First-principles data

According to DFT (r2SCAN), Cs2UO4 (I4/mmm) (+0.75% biaxial strain in the (001) plane) has a strain energy E_s of 1.088 meV atom⁻¹ and an average in-plane normal stress (+ tensile, − compressive) of 1.096 GPa.